DFT results

PET-OMat-S (machine-learned potential) gives CaMoN2 (Pmmn) (remark: without LO-TO splitting) a highest optical phonon frequency at Γ of 887 1/cm.
DFT (PBEsol) gives Cs3SO4H (P-43m) (fixed Cs3SO4F cell) a CBM effective mass of 0.51 m_e.